Task: estimate the RPBE on r2SCAN+rVV10 geometries result for Y/1H-WS$_2$ free-standing monolayer with two adjacent top-face S monovacancies (one Y atom) (remark: not checked against measurements).
Answer: activation energy for passing through the sheet from above, starting from the landing site 6.00 eV and out-of-plane diffusion barrier across the sheet from the bottom side, from the landing site 3.67 eV

Q: What does rev-vdW-DF2 on r2SCAN+rVV10 geometries give for single Ru atom on freestanding 1H-WSe$_2$ monolayer with an Se divacancy formed by removing the top and bottom Se atoms of one column (remark: not checked against measurements; leaving the opening costs more)?
A: The trans-sheet penetration energy barrier measured from the as-landed position is 1.69 eV.

Q: What does RPBE on r2SCAN+rVV10 geometries give for one Ag atom adsorbed on free-standing monolayer graphene with a pentagon-heptagon grain boundary of tilt angle 21.8° (remark: not checked against measurements)?
A: The trans-sheet penetration energy barrier measured from the as-landed position is 7.48 eV.

Q: What does rev-vdW-DF2 give for one Ag atom on free-standing pristine monolayer 1H-TaS2 (remark: not checked against measurements)?
A: The trans-sheet penetration energy barrier measured from the as-landed position is 4.22 eV.

Task: estimate the rev-vdW-DF2 on r2SCAN+rVV10 geometries result for one Cd atom on free-standing monolayer h-BN with a single B vacancy (remark: not checked against measurements; leaving the opening costs more).
Answer: trans-sheet penetration energy barrier measured from the as-landed position 1.71 eV

Task: estimate the rev-vdW-DF2 on r2SCAN+rVV10 geometries result for In/1T-PtS$_2$ monolayer with one upper-face S monovacancy (one In atom, no substrate) (remark: not checked against measurements).
Answer: activation energy for passing through the sheet from above, starting from the landing site 2.32 eV and out-of-plane diffusion barrier across the sheet from the bottom side, from the landing site 1.97 eV

Q: What does r2SCAN+rVV10 give for one tantalum atom on an unsupported 1H-phase MoS$_2$ monolayer with one sulfur vacancy on the upper side (remark: not checked against measurements; from below, a trap on the path costs more to leave)?
A: The activation energy for passing through the sheet from above, starting from the landing site is 3.59 eV and the out-of-plane diffusion barrier across the sheet from the bottom side, from the landing site is 1.94 eV.

Task: estimate the HSE06+rVV10 on r2SCAN+rVV10 geometries result for one Ga atom on free-standing pristine monolayer GaSe (remark: not checked against measurements).
Answer: trans-sheet penetration energy barrier measured from the as-landed position 1.52 eV

Q: What does rev-vdW-DF2 on r2SCAN+rVV10 geometries give for one K atom on substrate-free monolayer 1H-MoS$_2$ with a Mo-centred vacancy complex that includes all six S neighbours, three from each face (remark: not checked against measurements; the empty opening is metastable)?
A: The trans-sheet penetration energy barrier measured from the as-landed position is 1.38 eV.

Task: estimate the HSE06+rVV10 on r2SCAN+rVV10 geometries result for one Sr atom on free-standing graphene with a Stone-Wales defect (remark: not checked against measurements).
Answer: trans-sheet penetration energy barrier measured from the as-landed position 11.01 eV

Q: What does r2SCAN+rVV10 give for one Mg atom on free-standing monolayer 1T-SnS2 with one S vacancy in the upper face (remark: not checked against measurements; a trap on the path costs more to leave; from below, a trap on the path costs more to leave)?
A: The activation energy for passing through the sheet from above, starting from the landing site is 0.67 eV and the out-of-plane diffusion barrier across the sheet from the bottom side, from the landing site is 1.29 eV.

Q: What does rev-vdW-DF2 on r2SCAN+rVV10 geometries give for one Ir atom on free-standing monolayer 1H-MoTe2 with O in place of one Te of the upper face (remark: not checked against measurements; may not be converged; a trap on the path costs more to leave; from below, a trap on the path costs more to leave)?
A: The activation energy for passing through the sheet from above, starting from the landing site is 0.37 eV and the out-of-plane diffusion barrier across the sheet from the bottom side, from the landing site is 0.15 eV.

Q: What does rev-vdW-DF2 give for single Ga atom on freestanding pristine monolayer 1H-NbS$_2$ (remark: not checked against measurements)?
A: The trans-sheet penetration energy barrier measured from the as-landed position is 4.16 eV.

Task: estimate the r2SCAN+rVV10 result for one Ir atom on free-standing monolayer h-BN with a four-atom hole (one N and its three neighbours) whose 6 rim atoms each carry one H (remark: not checked against measurements).
Answer: trans-sheet penetration energy barrier measured from the as-landed position 0.85 eV

Q: What does r2SCAN+rVV10 give for Sb (single atom) / free-standing pristine 1L 1T-SnS$_2$ (remark: not checked against measurements)?
A: The trans-sheet penetration energy barrier measured from the as-landed position is 3.16 eV and the activation energy for penetration of the sheet from its lowest-energy site is 3.27 eV.

Task: estimate the rev-vdW-DF2 on r2SCAN+rVV10 geometries result for one Ti atom on a perfect InSe monolayer without a substrate (remark: not checked against measurements; a trap on the path costs more to leave; the highest hop lies on one face, not in the crossing; assumes that the spin changes freely).
Answer: trans-sheet penetration energy barrier measured from the as-landed position 0.02 eV

Q: What does r2SCAN+rVV10 give for single V atom on freestanding pristine monolayer 1H-WS$_2$ (remark: not checked against measurements; assumes that the spin changes freely)?
A: The trans-sheet penetration energy barrier measured from the as-landed position is 3.14 eV.

Task: estimate the HSE06+rVV10 on r2SCAN+rVV10 geometries result for one Ta atom on free-standing monolayer 1H-WS2 with two neighbouring empty S columns (remark: not checked against measurements; leaving the opening costs more).
Answer: trans-sheet penetration energy barrier measured from the as-landed position 2.65 eV

Q: What does RPBE on r2SCAN+rVV10 geometries give for one Y adatom on unsupported graphene with a tri-vacancy (remark: not checked against measurements; leaving the opening costs more)?
A: The trans-sheet penetration energy barrier measured from the as-landed position is 0.74 eV.

Q: What does rev-vdW-DF2 on r2SCAN+rVV10 geometries give for one K atom on substrate-free monolayer 1H-WSe$_2$ with a W-centred vacancy complex that includes all six Se neighbours, three from each face (remark: not checked against measurements; the empty opening is metastable; leaving the opening costs more)?
A: The trans-sheet penetration energy barrier measured from the as-landed position is 0.75 eV.

Q: What does RPBE on r2SCAN+rVV10 geometries give for single Pd atom on freestanding monolayer h-BN with one B vacancy (remark: not checked against measurements; leaving the opening costs more)?
A: The trans-sheet penetration energy barrier measured from the as-landed position is 1.65 eV.

Task: estimate the RPBE on r2SCAN+rVV10 geometries result for one Ag atom on a free-standing 1H-WS$_2$ sheet with a WS3 vacancy complex cut from the top side, three S neighbours of the missing W being absent (remark: not checked against measurements; leaving the opening costs more).
Answer: activation energy for passing through the sheet from above, starting from the landing site 0.50 eV and out-of-plane diffusion barrier across the sheet from the bottom side, from the landing site 0.46 eV

Task: estimate the RPBE on r2SCAN+rVV10 geometries result for one Fe atom on suspended monolayer 1H-MoS$_2$ where the two S atoms of one column are both exchanged for O (remark: not checked against measurements).
Answer: trans-sheet penetration energy barrier measured from the as-landed position 3.16 eV

Task: estimate the r2SCAN+rVV10 on rev-vdW-DF2 geometries result for single Rh atom on freestanding 1H-TaS$_2$ monolayer with an S divacancy formed by removing the top and bottom S atoms of one column (remark: not checked against measurements; leaving the opening costs more; noisy, as this method makes the sheet falsely magnetic).
Answer: trans-sheet penetration energy barrier measured from the as-landed position 1.68 eV